Simulation summary

MACE-MPA-0 (machine-learned potential) gives Pb substituting for In (site 6 of 7) in In7GaAs6Sb2 (Pm) (1 in 14) an energy of substitution of 0.8 eV. DFT-HSE06 gives a K substitutional on Sr (12-fold site) in Sr3In11 (C2/m) (1 in 6) an energy of substitution of 1.1 eV.